DFT results

We ran LAK on Ti at Hf's lattice site in an m-HfO2(010) stack between TiN(001) electrodes, excess O 3.7 nm⁻² (10.6 Å from the electrode's outer plane at interface 2, in the monoclinic HfO2, at a site bonded to 7 O, 9.4×10¹³ per cm²) (remark: one site in one model; not checked against measurements) and found that its formation energy at the electrode's Fermi level (against hcp Ti and hcp Hf) is 1.61 eV.